Computed values

compound; case; functional; remark; result
pristine (101) facet of anatase TiO2; C atom (bonded to 2 C and N) of intact adsorbed aniline, adsorbate coverage of 0.86 per nm²; r2SCAN ΔSCF on r2SCAN+rVV10 geometries; not checked against measurements; "C 1s XPS chemical shift with respect to aniline in the gas phase (C bonded to N and 2 C) -0.05 eV; initial-state part of the C 1s shift (relative to C bonded to N and 2 C in gaseous aniline) 1.22 eV; final-state (screening) part of the C 1s shift (relative to C bonded to N and 2 C in gaseous aniline) -1.27 eV"
(0001) face of beta-Si3N4 with surface densities of 6.0 nm⁻² F and 6.0 nm⁻² NH; "C atom (bonded to 3 H and Al; one of 2 alike) of intact adsorbed AlMe2(OiPr), adsorbate coverage of 0.67 per nm²"; r2SCAN ΔSCF on r2SCAN+rVV10 geometries; "not checked against measurements; at best metastable, as a reacted form is lower"; "C 1s binding energy shift relative to C bonded to 3 H and Al in gas-phase AlMe2(OiPr) -1.20 eV; initial-state part of the C 1s shift (relative to C bonded to 3 H and Al in gaseous AlMe2(OiPr)) -0.37 eV; final-state C 1s core-level shift contribution relative to the C bonded to 3 H and Al in free AlMe2(OiPr) molecules -0.83 eV"
silanol-terminated SiO2 (α-cristobalite, (101) face) with 4.9 single ≡Si–OH sites per nm²; "C atom (in a molecule with no bond to the surface; bonded to O and 2 C; one of 2 alike) of intact adsorbed acetylacetone (enol), adsorbate coverage of 0.61 per nm²"; r2SCAN ΔSCF on r2SCAN+rVV10 geometries; not checked against measurements; "ΔBE of C 1s with respect to C bonded to O and 2 C in isolated acetylacetone (C-O 1.25 Å, C-C 1.43 to 1.50 Å) 0.32 eV; initial-state part of the C 1s shift (relative to C bonded to O and 2 C in gaseous Hacac, C-O 1.25 Å, C-C 1.43 to 1.50 Å) 1.04 eV; final-state (screening) part of the C 1s shift (relative to C bonded to O and 2 C in gaseous Hacac, C-O 1.25 Å, C-C 1.43 to 1.50 Å) -0.72 eV"
Ru(0001) with one hcp-bound O atom per four top-layer Ru atoms (2×2 periodicity); "C atom (in C2H5Zn; bonded to 3 H and C) of reacted ZnEt2 (split into C2H5Zn (on Ru) and C2H5 (on Ru)), adsorbate coverage of 0.57 per nm²"; PBEsol ΔSCF on r2SCAN+rVV10 geometries; "not checked against measurements; other products may be lower"; ΔBE (C 1s, adsorbate-free surface WF added) vs. C bonded to 3 H and C in DEZn gas -1.11 eV
hydroxylated monoclinic ZrO2(-111) surface (4.5 bridging OH/nm²); "C atom (bonded to 2 H, C and Ga; C-C 1.52 Å, C-Ga 2.03 Å) of intact adsorbed GaEt3, adsorbate coverage of 0.75 per nm²"; PBEsol ΔSCF on r2SCAN+rVV10 geometries; "not checked against measurements; a bond of the surface opens"; C 1s binding energy shift referenced to C bonded to 2 H, C and Ga in gaseous triethylgallium -1.18 eV
pristine Rh(111); "C atom (in C10H10Co2O4; bonded to O and Co, and to Rh of the surface) of reacted dicobalt hexacarbonyl tert-butylacetylene (split into C10H10Co2O4 (on Rh) and 2 × CO (on Rh)), adsorbate coverage of 1.01 per nm²"; r2SCAN ΔSCF on r2SCAN+rVV10 geometries; "not checked against measurements; other products may be lower"; "core-level C 1s binding-energy shift (relative to C bonded to O and Co in gaseous CCTBA, a mean over 6 such atoms, after adding the adsorbate-free surface's work function) -2.67 eV; initial-state part of the C 1s shift (relative to C bonded to O and Co in gaseous CCTBA, a mean over 6 such atoms, after adding the adsorbate-free surface's work function) -0.06 eV; final-state (screening) part of the C 1s shift (relative to C bonded to O and Co in gaseous CCTBA, a mean over 6 such atoms, after adding the adsorbate-free surface's work function) -2.61 eV"
NH-terminated TiN(111) (1 ML of NH on the sites of the next N layer); "C atom (in C4H12NSi; bonded to 2 H, N and C; one of 2 alike) of the adsorbed product of the step N-H* + SiH2(NEt2)2 → N-SiH2(NEt2)* + HNEt2, adsorbate coverage of 1.08 per nm²"; r2SCAN ΔSCF on r2SCAN+rVV10 geometries; "not checked against measurements; an idealized termination; the product may have lower forms; the hole is probably overscreened in this small cell"; "core-level C 1s binding-energy shift (relative to C bonded to 2 H, N and C in gaseous SiH2(NEt2)2, after adding the adsorbate-free surface's work function) -1.57 eV; final-state (screening) part of the C 1s shift (relative to C bonded to 2 H, N and C in gaseous SiH2(NEt2)2, after adding the adsorbate-free surface's work function) -1.24 eV"
hydroxylated monoclinic HfO2(-111), with 2.3 terminal OH and 2.3 bridging OH per nm²; "C atom (in C7H11NZr; bonded to 3 H and N; one of 2 alike) of the adsorbed product of the step O-H* + O-Zr(C5H5)(NMe2)2* → (O)2Zr(C5H5)(NMe2)* + HNMe2 (earlier: ZrCp(NMe2)3 binds at O-H and loses NMe2 as HNMe2), coverage 0.76 per nm²"; PBEsol ΔSCF on r2SCAN+rVV10 geometries; "not checked against measurements; the product may have lower forms"; C 1s core-level shift relative to C bonded to 3 H and N in gas-phase ZrCp(NMe2)3 -0.51 eV
pristine Cu(111); "C atom (in C2H5; bonded to 3 H and C; one of 2 alike) of the adsorbed product of the step ZnEt* → Zn* + Et* (earlier: ZnEt2 dissociates at its bond to Et), adsorbate coverage of 1.14 per nm²"; RPBE ΔSCF on r2SCAN+rVV10 geometries; "not checked against measurements; the product may have lower forms"; ΔBE (C 1s, adsorbate-free surface WF added) vs. C bonded to 3 H and C in DEZn gas -1.28 eV
fluorinated wurtzite ZnO(0001), with 5.6 bridging F per nm²; "C atom (in C2H3O2; bonded to 2 O and C) of reacted acetic acid (split into C2H3O2 (on Zn) and H (on F)), adsorbate coverage of 0.92 per nm²"; HSE06 ΔSCF on r2SCAN+rVV10 geometries; "not checked against measurements; the slab has an unscreened polarization field; other products may be lower; less sure, as electrons probably drifted into a level that the hole pulls down"; C 1s CLS vs. the C site with 2 O and one C as bonded neighbors in gas-phase AcOH -1.24 eV
pristine Si0.5Ge0.5(100) with buckled dimers in a p(2×2) arrangement; "C atom (in CH3; bonded to 3 H, and to Si of the surface) of reacted AlMe2Cl (split into CH3AlCl (on Ge and Si) and CH3 (on Si)), adsorbate coverage of 0.82 per nm²"; HSE06 ΔSCF on r2SCAN+rVV10 geometries; "not checked against measurements; one random arrangement of the alloy; other products may be lower"; C 1s photoelectron binding-energy shift ΔE_b, taking C bonded to 3 H and Al in gaseous AlCl(CH3)2 as zero -1.12 eV
non-crystalline Al2O3 carrying 7.2 OH per nm² of surface; "C atom (in a molecule with no bond to the surface; bonded to 2 H and 2 C; one of 2 alike) of intact adsorbed (benzene)(1,3-cyclohexadiene)ruthenium, adsorbate coverage of 0.90 per nm²"; r2SCAN ΔSCF on r2SCAN+rVV10 geometries; "not checked against measurements; one small patch, and a learned potential made the glass; the surface is metastable, as it has a lower form"; "core-level C 1s binding-energy shift (relative to C bonded to 2 H and 2 C in gaseous Ru(C6H6)(chd)) -0.45 eV; initial-state part of the C 1s shift (relative to C bonded to 2 H and 2 C in gaseous Ru(C6H6)(chd)) 0.21 eV; final-state (screening) part of the C 1s shift (relative to C bonded to 2 H and 2 C in gaseous Ru(C6H6)(chd)) -0.66 eV"
pristine AlN(10-10); "C atom (bonded to 3 H and C; one of 3 alike) of intact adsorbed GaEt3, adsorbate coverage of 1.08 per nm²"; HSE06 ΔSCF on r2SCAN+rVV10 geometries; "not checked against measurements; at best metastable, as a reacted form is lower"; C 1s chemical shift ΔE_b against C with 3 H and one C as neighbours in triethylgallium vapour -0.19 eV
Si(100)-(2×1), with one NH2 and one H on each dimer, and every NH2 on the same side of the row; "C atom (bonded to 3 H and C; one of 2 alike) of intact adsorbed AlMe2(OiPr), coverage 0.85 per nm²"; HSE06 ΔSCF on r2SCAN+rVV10 geometries; not checked against measurements; C 1s core-level shift (CLS) referenced to the C atom with 3 H and one C as neighbors in an isolated AlMe2(OiPr) molecule -1.50 eV
(2×2) phase of fcc-site O on Ir(111) at 1/4 ML coverage; "C atom (in C7H9; bonded to H and 2 C; C-C 1.39 to 1.44 Å) of the adsorbed product of the step Ru(EtCp)2 → Ru(EtCp)* + EtCp*, adsorbate coverage of 0.98 per nm²"; PBEsol ΔSCF on r2SCAN+rVV10 geometries; "not checked against measurements; the product may have lower forms"; core-level C 1s binding-energy shift (relative to C bonded to H, 2 C and Ru in gaseous Ru(EtCp)2, the lower in binding energy of 2 such, after adding the adsorbate-free surface's work function) -0.66 eV